Simulation summary

| Formula | Functional | Remark | Result |
|---|---|---|---|
| single Li adatom on a free-standing pristine 1T-PtSe2 monolayer | r2SCAN+rVV10 | not checked against measurements | barrier to pass through the sheet from where it lands 1.87 eV |
| single Li adatom on a free-standing pristine 1T-HfS2 monolayer | HSE06+rVV10 on r2SCAN+rVV10 geometries | not checked against measurements; may not be converged | barrier to pass through the sheet from where it lands 3.96 eV |
| lone Pt atom on free-standing graphene with a N–O alternately co-doped double vacancy (4 rim atoms substituted) | rev-vdW-DF2 on r2SCAN+rVV10 geometries | not checked against measurements; a trap on the path costs more to leave; leaving the opening costs more; this method shows no barrier at that structure | barrier to pass through the sheet from where it lands -0.12 eV |
| In/1T-SnS2 monolayer with one upper-face S monovacancy (one In atom, no substrate) | rev-vdW-DF2 on r2SCAN+rVV10 geometries | not checked against measurements | barrier to pass through the sheet from where it lands (from above) 2.03 eV; barrier to pass through the sheet from where it lands (from below) 2.29 eV; barrier to pass through the sheet from its deepest site 2.21 eV |
| single Ni atom on freestanding 1T-TiS2 monolayer with two S vacancies at nearest sites on opposite faces | r2SCAN+rVV10 | not checked against measurements; the empty opening is metastable; a trap on the path costs more to leave | barrier to pass through the sheet from where it lands 1.13 eV |
| one V atom on free-standing pristine monolayer 1T-TiS2 | RPBE on r2SCAN+rVV10 geometries | not checked against measurements | barrier to pass through the sheet from where it lands 1.52 eV |
| one Cu atom on suspended graphene with a C mono-vacancy under 2% tensile biaxial strain | HSE06+rVV10 on r2SCAN+rVV10 geometries | not checked against measurements; assumes that the spin changes freely; leaving the opening costs more | barrier to pass through the sheet from where it lands 1.27 eV |
| single Pt atom on freestanding GaS monolayer with one S vacancy in the top S layer | r2SCAN+rVV10 | not checked against measurements; the path crosses beside the opening; a trap on the path costs more to leave | barrier to pass through the sheet from where it lands (from above) 3.85 eV; barrier to pass through the sheet from where it lands (from below) 0.79 eV |
| isolated Ni atom on substrate-free 1H-WS2 single layer with a through-thickness S divacancy, one S atom missing from each face at the same lateral site | RPBE on r2SCAN+rVV10 geometries | not checked against measurements | barrier to pass through the sheet from where it lands 3.04 eV |
| single Ga adatom on suspended graphene with a 555-777 divacancy (3 pentagons, 3 heptagons) | HSE06+rVV10 on r2SCAN+rVV10 geometries | not checked against measurements | barrier to pass through the sheet from where it lands 5.47 eV |
| Cu adatom on free-standing O-doped 1H-MoTe2 monolayer (one upper-face Te replaced by O) | rev-vdW-DF2 on r2SCAN+rVV10 geometries | not checked against measurements | barrier to pass through the sheet from where it lands (from above) 0.82 eV; barrier to pass through the sheet from where it lands (from below) 0.73 eV |
| lone K atom on free-standing defective graphene with a two-atom vacancy | r2SCAN+rVV10 | not checked against measurements | barrier to pass through the sheet from where it lands 6.88 eV |
| single Al adatom on a free-standing pristine 1T-ZrS2 monolayer | rev-vdW-DF2 on r2SCAN+rVV10 geometries | not checked against measurements; may not be converged | barrier to pass through the sheet from where it lands 2.55 eV |
| one Ca atom on defect-free freestanding single-layer 1H-MoTe2 | rev-vdW-DF2 on r2SCAN+rVV10 geometries | not checked against measurements; assumes that the spin changes freely | barrier to pass through the sheet from where it lands 2.00 eV |
| one Fe atom on free-standing monolayer 1H-NbS2 with one S vacancy in the upper face | rev-vdW-DF2 | not checked against measurements; a trap on the path costs more to leave; assumes that the spin changes freely | barrier to pass through the sheet from where it lands (from above) 1.27 eV; barrier to pass through the sheet from where it lands (from below) 1.73 eV |
| one Sr atom on a free-standing graphene monolayer with a divacancy and 4 substitutional N at its rim | rev-vdW-DF2 on r2SCAN+rVV10 geometries | not checked against measurements; leaving the opening costs more | barrier to pass through the sheet from where it lands 3.60 eV |
| single Ni adatom on a free-standing pristine 1T-HfSe2 monolayer | HSE06+rVV10 on r2SCAN+rVV10 geometries | not checked against measurements; may not be converged | barrier to pass through the sheet from where it lands 1.94 eV |
| one Na atom on free-standing graphene with a divacancy whose 4 rim atoms are replaced by N | r2SCAN+rVV10 | not checked against measurements; leaving the opening costs more | barrier to pass through the sheet from where it lands 1.01 eV |
| single K atom on free-standing monolayer 1H-WSe2 with a V_WSe3 vacancy complex (one W and three neighbouring Se, cut from the upper face) | HSE06+rVV10 on r2SCAN+rVV10 geometries | not checked against measurements | barrier to pass through the sheet from where it lands (from above) 2.44 eV; barrier to pass through the sheet from where it lands (from below) 2.39 eV |
| single Sn atom on freestanding graphene with a V3 defect | rev-vdW-DF2 on r2SCAN+rVV10 geometries | not checked against measurements; leaving the opening costs more | barrier to pass through the sheet from where it lands 1.00 eV |
| single Ta adatom on a free-standing pristine 1T-HfS2 monolayer | RPBE on r2SCAN+rVV10 geometries | not checked against measurements; may not be converged | barrier to pass through the sheet from where it lands 2.39 eV |
| Co/1H-WS2 free-standing monolayer with a four-S vacancy cluster made of two adjacent empty columns (one Co atom) | HSE06+rVV10 on r2SCAN+rVV10 geometries | not checked against measurements; assumes that the spin changes freely | barrier to pass through the sheet from where it lands 2.65 eV |
| Sb/1H-MoSe2 monolayer with one upper-face Se monovacancy (one Sb atom, no substrate) | RPBE on r2SCAN+rVV10 geometries | not checked against measurements | barrier to pass through the sheet from where it lands (from above) 6.42 eV; barrier to pass through the sheet from where it lands (from below) 3.60 eV |
| single Rh atom on suspended 1H-MoS2 monolayer with a 21.8° 5-7 tilt grain boundary having Mo-Mo bonds | r2SCAN+rVV10 | not checked against measurements; leaving the opening costs more | barrier to pass through the sheet from where it lands 1.48 eV |
| isolated Rh atom on suspended pristine graphene | RPBE on r2SCAN+rVV10 geometries | not checked against measurements; assumes that the spin changes freely | barrier to pass through the sheet from where it lands 7.94 eV |
| single Ti adatom on a free-standing pristine 1T-HfS2 monolayer | HSE06+rVV10 on r2SCAN+rVV10 geometries | not checked against measurements; assumes that the spin changes freely | barrier to pass through the sheet from where it lands 3.36 eV |
| one Ga atom on free-standing single-layer h-BN with a one-ring hole of six atoms, mono-H-terminated at its 6 rim atoms | HSE06+rVV10 on r2SCAN+rVV10 geometries | not checked against measurements | barrier to pass through the sheet from where it lands 0.97 eV; barrier to pass through the sheet from its deepest site 1.14 eV |
| Sc/1H-WS2 monolayer with one upper-face S monovacancy (one Sc atom, no substrate) | r2SCAN+rVV10 | not checked against measurements | barrier to pass through the sheet from where it lands (from above) 6.38 eV; barrier to pass through the sheet from where it lands (from below) 3.99 eV |
| single Zn adatom on a free-standing pristine 1T-HfSe2 monolayer | RPBE on r2SCAN+rVV10 geometries | not checked against measurements; may not be converged | barrier to pass through the sheet from where it lands 2.77 eV |
| one Au atom on free-standing single-layer h-BN with a one-ring hole of six atoms, mono-H-terminated at its 6 rim atoms | r2SCAN+rVV10 | not checked against measurements | barrier to pass through the sheet from where it lands 0.72 eV |
| single Y atom on free-standing graphene with a six-atom vacancy (one ring removed) whose 6 edge atoms are each terminated by one H | r2SCAN+rVV10 | not checked against measurements | barrier to pass through the sheet from where it lands 1.07 eV |
| single Fe atom on suspended 1H-MoS2 monolayer with a 21.8° 5-7 tilt grain boundary having Mo-Mo bonds | HSE06+rVV10 on r2SCAN+rVV10 geometries | not checked against measurements; leaving the opening costs more | barrier to pass through the sheet from where it lands 0.91 eV |